Calculated properties

hexagonal lanthanum sesquioxide [No. 164], complex formed by Sr on the La site and N on the O site, charge +3, spin 1/2, on the O site with 4 La at a mean 2.39 Å, about C1 symmetry, nucleus: La with 6 O at 2.36 to 2.60 Å and 1 N at 2.68 Å, 2.68 Å from the atom with the most spin, mean of 2 alike / HSE06 (remark: the isotropic part lacks core polarization) / isotropic ¹³⁹La hyperfine coupling a -11.3 MHz / axial ¹³⁹La hyperfine coupling b (A∥ = a + 2b) 1.23 MHz